Computed values

formula & symmetry & system & functional & valence band maximum below the vacuum level [eV] \\
\hline
orthorhombic titanium tantalum nitride TiTa$_2$N$_5$ & Cmcm, #63 & (110) surface plane & r2SCAN & 5.00 \\
tetragonal ordered NaIn$_{0.4}$Ga$_{0.6}$O$_2$ & I$\bar{4}$, #82 & (100) surface plane & r²SCAN+rVV10 & 5.43 \\
tetragonal vanadium pentoxide & P4/n, #85 & (001) surface plane & r²SCAN+D4 & 8.56 \\
tetragonal sodium chromium oxide Na$_3$CrO$_4$ & P$\bar{4}$2m, #111 & (101) surface plane & r2SCAN & 2.39 \\
cubic Sr$_2$ZrSiO$_6$ & Fm$\bar{3}$m, #225 & (311) surface plane & r2SCAN & 5.40 \\
CdI2-type silicon disulfide & P$\bar{3}$m1, #164 & (0001) surface plane & r²SCAN+rVV10 & 6.76 \\
orthorhombic sodium gallate & Pnma, #62 & (001) surface plane & r²SCAN+rVV10 & 4.47 \\
CuBeAlO4 & Pnma & (121) surface & r²SCAN+U & 6.97 \\
double perovskite Ca$_2$AlNbO$_6$ & - & (110) surface plane & r2SCAN & 5.41 \\
triclinic aluminum vanadium oxide Al$_3$VO$_6$ & P$\bar{1}$, #2 & (10$\bar{2}$) surface plane & r²SCAN+U & 4.83 \\
orthorhombic cesium pertechnetate & Pbcn, #60 & (111) surface plane & r²SCAN+rVV10 & 7.92 \\
rhombohedral silver tantalum oxide Ag$_2$Ta$_4$O$_{11}$ & R$\bar{3}$c, #167 & (11$\bar{2}$0) surface plane & r2SCAN & 6.34 \\